Computed values

otherwise H-covered Si(110), reaction Ga(CH3)3(g) → Ga(CH3)2* + CH3* (dissociative adsorption) at two top atoms that surface each other across a trough (bare Si and bare Si), 1.25 nm² cell by r²SCAN+rVV10 => length of the newly formed Ga-Si bond in the product 2.42 Å, length of the newly formed C-Si bond in the product 1.90 Å